DFT results

## amorphous HfO₂ surface bearing 6.7 OH groups per nm², HfCl4 adsorbed on a full inhibitor layer of methanethiol (bound by MeSH + OH* → CH3S* + H2O; 3.3 per nm²), less one molecule per cell,, 1.19 nm² supercell
transition-state theory on ωB97M-V//r2SCAN+rVV10 results
remark: not checked against measurements; one patch of a glass that a learned potential made; with estimated vibrations
Arrhenius activation energy of molecular desorption (250 °C): 1.79 eV
log10 of the rate constant of molecular desorption in s⁻¹ (150 °C): -3.5
log10 of the rate constant of molecular desorption in s⁻¹ (250 °C): 0.6
log10 of the rate constant of molecular desorption in s⁻¹ (350 °C): 3.3

## amorphous SiO₂ surface bearing 4.1 OH groups per nm², reaction O-H* + Si(NCO)4 → O-Si(NCO)3* + HNCO at a full inhibitor layer of (dimethylamino)trimethylsilane (bound by SiMe3(NMe2) + H* → SiC3H9* + C2H7N; 2.8 per nm²), 1.45 nm² periodic slab, gas held at 10 Pa
transition-state theory on HSE06-D3(BJ)//r2SCAN+rVV10 results
remark: not checked against measurements; one patch of a glass that a learned potential made; the slab has a lower form; with estimated vibrations
log10 of the rate constant of the reaction from the adsorbed state in s⁻¹ (250 °C): -15.9

## amorphous Ta₂O₅ surface bearing 4.7 OH groups per nm², reaction O-H* + MoCp2H2 → O-MoH2(C5H5)* + CpH (MoCp2H2 = bis(cyclopentadienyl)dihydridomolybdenum), 1.27 nm² periodic slab, gas held at 10 Pa
transition-state theory on optB88-vdW//r2SCAN+rVV10 results
remark: r2SCAN+rVV10 missed its lab check on sticking probabilities; one patch of a glass that a learned potential made; the slab has a lower form; with estimated vibrations
log10 of the net rate per site in s⁻¹, ignoring competing reactions (150 °C): -10.3
log10 of the net rate per site in s⁻¹, ignoring competing reactions (250 °C): -6.6
log10 of the net rate per site in s⁻¹, ignoring competing reactions (350 °C): -5.6
log10 of the net rate per site in s⁻¹, ignoring competing reactions (450 °C): -4.9

## native oxide of tungsten, modeled as amorphous WO₃ with 4.1 OH per nm², reaction Mo(PhEt)2 → C16H19Mo* + H* (by C-H scission; Mo(PhEt)2 = bis(ethylbenzene)molybdenum), 1.46 nm² periodic slab, gas held at 10 Pa
transition-state theory on optB88-vdW//r2SCAN+rVV10 results
remark: r2SCAN+rVV10 missed its lab check on sticking probabilities; a lower path may exist; an electron probably moves on adsorption; an upper limit; one patch of a glass that a learned potential made; the adsorbed molecule is an ion; with estimated vibrations
log10 of the rate constant of the reaction from the adsorbed state in s⁻¹ (250 °C): -20.6